{"compound": "rock salt Al0.75Sc0.25N with C on 2.08% of the anion sites and O on 2.08% of the anion sites", "system": "stress-free, one quasi-random Al36Sc12CN46O cell", "method": "PBEsol", "remark": "not checked against measurements", "unit-cell dimension a [Å]": 4.176}
{"compound": "rock-salt Zn0.67Mg0.33O with 4.17% Ce substitution and 4.17% compensating cation vacancies (both per cation site)", "system": "stress-free, one quasi-random Zn28Mg16Ce2O48 cell", "method": "PBEsol", "remark": "not checked against measurements", "unit-cell dimension a [Å]": 4.288}